Simulation summary

[r2SCAN+rVV10] Lu2GeTe4 in Fd-3m: static relative permittivity = 19
[r²SCAN] Na2Mg(CO3)2 in R-3: static relative permittivity = 7
[r2SCAN+rVV10] CsBe2Cl5 in P31m: static relative permittivity = 5
[r²SCAN] SnF3 in R-3: static relative permittivity = 12